Computed values

MgCuAg in Imma, orthorhombic / DFT-r2SCAN / theoretical band gap: 0.00 eV
PdPtTe2 in R3m, rhombohedral, (11-20)-oriented surface, film thickness 4.0 Å / DFT-PBEsol / surface energy: 0.64 J/m2
ordered AlP0.5As0.5 in R3m, rhombohedral, (11-20)-oriented surface, film thickness 17.8 Å / PW91 / electron affinity: 4.36 eV
ThNi, (100)-oriented slab, ~14 Å thick, outermost Th replaced by Hf / DFT-r2SCAN / density of states within about 0.2 eV of the Fermi level: 0.921 states/eV per atom
ordered In0.5Ga0.5As0.5Sb0.5 in R3m, rhombohedral, lead incorporated on the indium sublattice, substitution level 1/7 / optB88-vdW (remark: doubtful) / density of states within about 0.4 eV of the Fermi level: 0.164 states/eV per atom
Ba2ReGeO6 in P-3m1, trigonal / DFT-PBEsol / formation energy: -2.04 eV/atom
TaVN2 in P-6m2, hexagonal, (11-20)-oriented surface, film thickness 4.3 Å / DFT-PBEsol / density of states within about 0.2 eV of the Fermi level: 0.971 states/eV per atom
ordered Mg3As0.5P1.5 in R-3m, rhombohedral / PW91 / formation energy: -0.53 eV/atom